{"compound": "a-SiC:H with 42 at.% H (modeled as Si40C44H60)", "system": "reaction Si-H + HCl → Si-Cl + H2 of one molecule with one Si-H bond, for one representative 1.48 Å bond, attacked Si with Si–H 1.48 Å and Si–C 1.92, 1.93 and 2.03 Å, leaving H bonded to 1 Si", "method": "r2SCAN+rVV10", "remark": "this method missed its lab check on reaction energies; the glass is a bond-switching model", "free energy of reaction (each gas at 1 bar, with the by-product removed to the gas, 25 °C) [eV]": -0.10, "free energy of reaction (each gas at 1 bar, with the by-product removed to the gas, 400 °C) [eV]": 0.00, "free energy of reaction (each gas at 1 bar, with the by-product removed to the gas, 900 °C) [eV]": 0.10}
{"compound": "α-GaN", "system": "scandium-vacancy pair (Sc_Ga–V_N), total spin moment of 0 μB in the +1 charge state and 1 μB in the 0 charge state", "method": "r²SCAN", "remark": "the carrier changes its orbital on the way; such barriers missed their lab check, and real ones can be far lower", "classical capture barrier from the configuration-coordinate curves (electron capture at charge +1) [eV]": 0.04, "Marcus capture barrier (electron capture at charge +1) [eV]": 0.03, "classical capture barrier from the configuration-coordinate curves (hole capture at charge 0) [eV]": 0.99, "Marcus capture barrier (hole capture at charge 0) [eV]": 0.88}
{"compound": "NZr", "space_group": "Fm-3m", "system": "C bound to the Zr vacancy, C next to 1 N, host N displaced off the lattice sites, including the vacancy's formation, C taken from CH4 with release of H2, removed Zr referred to the pure element", "method": "r2SCAN+rVV10 on rescaled r2SCAN geometries", "remark": "not checked against measurements", "solution energy (without zero-point energy) [eV]": 7.04, "solution energy (with zero-point energy from r2SCAN) [eV]": 6.52}
{"compound": "gaseous CdH2", "system": "name: cadmium dihydride", "method": "ωB97M-V without VV10//ωB97X-D3(BJ)", "dipole moment [D]": 0.00}
{"compound": "ZrCuGeAs", "space_group": "P4/nmm", "system": "r2SCAN structure", "method": "LAK + Boltzmann transport with a constant mean free path", "remark": "not checked against measurements", "transverse orbital magnetoresistance Δρ/ρ (averaged over three axes, with field times mean free path at 100 T nm) [%]": 4.0, "transverse orbital magnetoresistance Δρ/ρ (averaged over three axes, with field times mean free path at 1000 T nm) [%]": 130, "longitudinal orbital magnetoresistance Δρ/ρ (averaged over three axes, with field times mean free path at 100 T nm) [%]": 2.4, "longitudinal orbital magnetoresistance Δρ/ρ (averaged over three axes, with field times mean free path at 1000 T nm) [%]": 68}
{"compound": "the gas-phase reaction AlH2(MeCp) → AlH2 + MeCp", "method": "CCSD(T)//PBE0-D3(BJ)", "remark": "not checked against measurements", "reaction enthalpy at 298 K [kJ/mol]": 332.7}
{"compound": "SiGe:Bi (F-43m, N_Bi = 3.7×10²⁰ cm⁻³, 1.56% of Ge sites)", "system": "ordered alloy, periodically repeated neutral dopants, lattice constants fixed at the undoped r2SCAN values, no SOC", "method": "LAK on r2SCAN geometries", "remark": "not checked against measurements", "Fermi level above the conduction band edge (undoped host with as many electrons in jellium) [eV]": 0.145}
{"compound": "H* transfer to an acac ligand of Ru(acac)2* giving Ru(acac)* + Hacac* on Ru(10-11)", "system": "Hacac: acetylacetone (enol), acac: acetylacetonate", "method": "optB88-vdW//rev-vdW-DF2", "remark": "this method puts whole depositions too far uphill; close to its periodic image, so may depend on the cell's size", "reaction energy (each species adsorbed separately) [eV]": 0.13}
{"compound": "HfSiO4", "space_group": "I41/amd", "system": "interstitial H next to interstitial H, in its lowest form at each charge", "method": "HSE06", "remark": "not checked against measurements", "transition level above valence band (0/-2) [eV]": 5.53, "pressure coefficient of the transition level's height above the valence band (0/-2) [meV/GPa]": 4, "pressure coefficient of the transition level's depth below the conduction band (0/-2) [meV/GPa]": 20}
{"compound": "F_Pd defect 1.9 Å below the Pd(100) surface", "method": "RPBE on rescaled rev-vdW-DF2 geometries", "remark": "the same calculation in rev-vdW-DF2 missed its lab check on pure metals; metastable, as the impurity lies over 1 eV lower away from the site", "substitution energy (F taken from gaseous HF minus ½ H2, Pd returned to solid Pd) [eV]": 2.92, "segregation energy (from the like site 3.9 Å deep, negative if this site is favored) [eV]": 0.09}
{"compound": "CHNH2* dissociation to CNH2* and H* on the Mo/N termination of β-Mo2N(001)", "method": "rev-vdW-DF2", "remark": "not checked against measurements", "reaction energy (each species adsorbed separately) [eV]": -0.59}
{"compound": "the gas-phase dissociative ionization e⁻ + WF6(SMe2) → WF6 + Me2S⁺ + 2 e⁻", "method": "r2SCAN-D4//ωB97X-D3(BJ)", "remark": "not checked against measurements", "thermochemical threshold energy at 0 K [eV]": 8.59}
{"compound": "CH3C(CH2)NH2* on the Ni-terminated δ-Ni2Si(100) surface (axes b < a < c)", "method": "rev-vdW-DF2", "remark": "this method missed its lab check", "adsorption energy (negative if bound) [eV]": -1.89, "formation energy (against CH4(g), NH3(g) and H2(g)) [eV]": 1.35}
{"compound": "CaGe2Pd2", "space_group": "I4/mmm", "system": "crystal structure from r2SCAN", "method": "PBEsol + Boltzmann transport with a constant mean free path", "remark": "not checked against measurements", "transverse orbital magnetoresistance Δρ/ρ (averaged over three axes, with field times mean free path at 100 T nm) [%]": 1.2, "transverse orbital magnetoresistance Δρ/ρ (averaged over three axes, with field times mean free path at 1000 T nm) [%]": 35, "longitudinal orbital magnetoresistance Δρ/ρ (averaged over three axes, with field times mean free path at 100 T nm) [%]": 0.69, "longitudinal orbital magnetoresistance Δρ/ρ (averaged over three axes, with field times mean free path at 1000 T nm) [%]": 18}
{"compound": "rutile-type TiO2 with 1 Ga and 1 V substituted on the Ti sublattice per 8-formula-unit cell", "system": "space group P1, fully optimized lattice, most stable atomic arrangement found", "method": "r2SCAN+rVV10", "remark": "not checked against measurements", "largest displacement of O from its ideal site [Å]": 0.11}
{"compound": "wurtzite BeO", "system": "vacancy on the oxygen sublattice, charge +2, atom: Be with 3 O at 1.54 to 1.55 Å, 2.1 Å from the defect", "method": "HSE06 ΔSCF on r2SCAN geometries", "remark": "such values missed their lab check, which had only other elements", "core-level Be 1s binding-energy shift (relative to the perfect crystal) [eV]": 1.85}
{"compound": "ceria (CeO2)", "system": "silicon dopant on a cerium site, Δμi = 0 for all elements, relative to the elemental phases", "method": "rev-vdW-DF2 with HSE06 band edges", "remark": "not checked against measurements", "formation energy with Fermi level in mid gap [eV]": 4.84, "most stable charge with Fermi level in mid gap [e]": 0.00}
{"compound": "[Co(H3SiO4)(H2O)5]⁺(aq) = [Co(H3SiO4)(OH)(H2O)4](aq) + H⁺(aq)", "system": "ligand, in any protonation state: silicate", "method": "r2SCAN-D4/SMD//B3LYP-D4 with no outer waters and a literature proton hydration energy", "remark": "the same calculation in ωB97M-V/SMD missed its lab check; the method's mean absolute error on like measurements is 4.0 log units", "pKa at 25 °C": 9.3}
{"compound": "the reaction Ni(dmap)2* → Ni(CH3N(CH3)CHCH(CH3)O)(dmap)* + H* on Si-terminated NiSi2(111)", "system": "dmap: 1-dimethylamino-2-propoxide", "method": "optB88-vdW//rev-vdW-DF2", "remark": "this method puts whole depositions too far uphill", "reaction energy (each species adsorbed separately) [eV]": -1.53}
{"compound": "a-InGaZnO (In:Ga:Zn = 3:1:2)", "system": "In atom (bonded to 6 O; 3.55 Å from the defect) at an O vacancy holding one H (charge -1; as H on metal; the missing O was bonded to 2 In, 1 Ga and 1 Zn; nearest metals Zn at 1.9 Å, Ga at 2.0 Å, In at 2.1 Å, In at 2.4 Å and Ga at 3.4 Å)", "method": "r²SCAN", "remark": "not checked against measurements; a learned potential made the glass; it may ionize in a larger cell; metals trap two of the electrons, and in HSE06 such forms are almost never as stable as charge +1; without the cell's charged background, about 0.2 eV higher per unit of positive charge; with the core hole its sign may differ", "initial-state In 1s binding-energy shift (relative to its element's mean in the defect-free film) [eV]": 0.17, "initial-state In 1s binding-energy shift (relative to the same atom without the defect) [eV]": 0.10}
{"compound": "non-crystalline Si3N4 with 4.3 surface NH2 and 4.3 surface NH per square nanometer", "system": "reaction N-H* + Ru(C6H6)(chd) → N-Ru(C6H6)(chd·H)* (Ru(C6H6)(chd) = (benzene)(1,3-cyclohexadiene)ruthenium) at a full inhibitor layer of acetylacetone (enol) (bound by Hacac + NH2* → C5H7O2* + NH3; 3.4 per nm²), less one molecule per cell,, 1.16 nm² surface unit cell, gas-phase pressure of 10 Pa", "method": "transition-state theory on rev-vdW-DF2//r2SCAN+rVV10", "remark": "not checked against measurements; a spectator ligand has slipped on or left its metal; an unconfirmed saddle; its edge-sharing tetrahedra may be unusually reactive; one patch of a glass that a learned potential made; the product can fall back, so it assumes a further step that takes 1 s; the slab has a lower form; with estimated vibrations", "log10 of the net rate per site in s⁻¹, ignoring competing reactions (150 °C)": -33.0, "log10 of the net rate per site in s⁻¹, ignoring competing reactions (250 °C)": -29.6, "log10 of the net rate per site in s⁻¹, ignoring competing reactions (350 °C)": -27.3}
{"compound": "gaseous CrCp⁺", "system": "quintet, cation of: (cyclopentadienyl)chromium", "method": "ωB97X-D3(BJ)", "Hirshfeld charge on the Cr atom [e]": 0.84, "Hirshfeld charge on the cyclopentadienyl ligand [e]": 0.16, "Hirshfeld spin population on the Cr atom": 3.95, "Hirshfeld spin population on the cyclopentadienyl ligand": 0.05}
{"compound": "clean (100) face of germanium with p(2×2)-ordered buckled dimers", "system": "band of the Hf-Cl stretch of Cl bonded to Hf (2 modes per cell) at the reacting site after the step HfCl4 → HfCl3* + Cl*, A_cell = 1.3 nm²", "method": "PBEsol", "remark": "the product may have lower forms", "harmonic wavenumber (intensity-weighted mean) [cm-1]": 381}
{"compound": "Si", "space_group": "Fd-3m", "system": "ordered alloy with magnesium at a site fraction x = 1/16 on the silicon sublattice, cell formula Si15Mg, SG F-43m, charge 0, shear plane (111), shear direction [11-2], other σij = 0", "method": "r²SCAN", "strain energy (at 42% shear strain) [meV/atom]": 252.2}